First-principles data

According to r2SCAN, the 99Ru Mössbauer spectrum of CrMnRuSb [F-43m, No. 216] has a ruthenium isomer shift referenced to metallic ruthenium of -0.61 mm/s and a Mössbauer quadrupole coupling of ruthenium of 0.00 mm/s.

According to r2SCAN, TiRh3Zn2 [P4/mmm, No. 123] has a wavelength of the reflectance dip of 520 nm and a reflectance at the local minimum of the reflection spectrum of 47 %.

According to r2SCAN, WCoNi4 [C2/m, No. 12] has a relative change in magnetic moment per unit volumetric strain, (dM/M)/(dV/V) of 0.84 and a bulk modulus of 246 GPa.

At the r2SCAN level, Cu7Si2 [P-3m1] shows a calculated density of 7.93 g/cc.